With r²SCAN, we obtain for a Pd/InAlAs₂ (001) Schottky junction an interfacial energy σ of -1.34 J m⁻².
With r²SCAN+rVV10 with HSE06 band edges, we obtain for a film of Tl (0001) on YVO₄ (110) (zircon type) an electron injection barrier of 0.31 eV.
Calculations on an YGe/GaSb (110) Schottky junction with r²SCAN with HSE06 band edges (remark: this method failed its lab check) yield an electron injection barrier of 0.35 eV and a hole injection barrier of 0.19 eV.
Calculations on Na on β-Ga2O3(001) with r²SCAN with HSE06 band edges (remark: this method failed its lab check) yield an electron injection barrier of 0.94 eV and a hole injection barrier of 3.24 eV.
Calculations on I4/mmm Bi2O2Se(103) on Ibam SiSe2(110) with r²SCAN+rVV10 with HSE06 band edges yield a ΔEv (Bi₂O₂Se relative to SiSe₂) of 0.78 eV.
With r²SCAN+rVV10, we obtain for a ZrO₂ (111) (Fm3̄m)/single-layer MoS₂ junction (remark: it rests on a soft mode; an idealized interface; this method failed its lab check) an inverse interface capacitance with both electronic and lattice screening of 9.3 m²/F and a relaxed-ion EOT penalty of 3.2 Å.
With r²SCAN with HSE06 band edges, we obtain for a WGe₂/Ge (001) Schottky junction an electron injection barrier of 0.57 eV and a hole injection barrier of 0.08 eV.
With r²SCAN, we obtain for zinc occupying the silicon site at the interface of GaP grown on (001)-oriented silicon (at a coverage of 1.69 × 10¹⁴ atoms cm⁻²) a dopant segregation energy (interface minus Si bulk) of -0.85 eV.